## Ag2In3Sn3 (C222)
SevenNet-l3i5 (machine-learned potential) results
remark: doubtful: it relaxed to a cell whose proportions differ from the given one's by over 8%
V/N: 25.2 Å3/atom

## Pt3Ag2Cu2 (P-1)
HSE06 results
V/N: 15.0 Å3/atom

## TaWAu (P4/nmm)
r2SCAN+SOC results
V/N: 16.8 Å3/atom

## Nb3Mo2Ru (Cmmm)
PBEsol results
V/N: 16.0 Å3/atom

## YIn3Ir4O14 (R-3m)
HSE06 results
remark: doubtful
V/N: 11.4 Å3/atom

## AlIn3Ge4O14 (R-3m)
TM results
V/N: 10.3 Å3/atom

## TiTaCoRuAl4 (Pmm2)
PET-OMat-S (machine-learned potential) results
V/N: 15.3 Å3/atom

## Y2Sc4Sn3O2 (I4/mmm)
MACE-MPA-0 (machine-learned potential) results
V/N: 21.5 Å3/atom